{"compound": "a-Si3N4 surface bearing 4.3 NH2 groups and 4.3 NH groups per nm²", "system": "reaction [C5H7O2]* + HfCl4 → Cl* + [C5H7O2]HfCl3 at a full inhibitor layer of acetylacetone (enol) (bound by Hacac + NH2* → C5H7O2* + NH3; 3.4 per nm²), less one molecule per cell,, 1.16 nm² supercell", "method": "ωB97M-V//r2SCAN+rVV10", "remark": "not checked against measurements; an unconfirmed saddle; its edge-sharing tetrahedra may be unusually reactive; one patch of a glass that a learned potential made; the slab has a lower form", "apparent activation energy relative to the separated reactants [eV]": 0.40, "activation barrier relative to the adsorbed state [eV]": 1.96}
{"compound": "clean Ru(0001) surface", "system": "reaction RuO4 → RuO3* + O* at a full inhibitor layer of isopropanol (bound by iPrOH → C3H7O* + ½ H2; 3.8 per nm²), less one molecule per cell,, 1.57 nm² supercell", "method": "rev-vdW-DF2//r2SCAN+rVV10", "remark": "not checked against measurements; an unconfirmed saddle", "apparent activation energy relative to the separated reactants [eV]": -4.78, "inhibitor-induced shift in transition-state energy (inhibited minus uninhibited surface, each at its best site) [eV]": -0.24}
{"compound": "SiOCH model surface of methylated a-SiO2 (2.8 Si-CH3/nm², 1.4 OH/nm²)", "system": "reaction C-H* + RuO4 → C-(RuO4·H)* at a full inhibitor layer of pivalic acid (bound by tBuCOOH + OH* → C5H9O2* + H2O; 0.7 per nm²), 1.45 nm² supercell", "method": "rev-vdW-DF2//r2SCAN+rVV10", "remark": "not checked against measurements; one patch of a glass that a learned potential made; the slab may have a lower form", "apparent activation energy relative to the separated reactants [eV]": 0.96, "activation barrier relative to the adsorbed state [eV]": 1.42, "inhibitor-induced shift in transition-state energy (inhibited minus uninhibited surface, each at its best site) [eV]": 0.13, "reaction energy before product desorption, relative to the separated reactants [eV]": -0.53}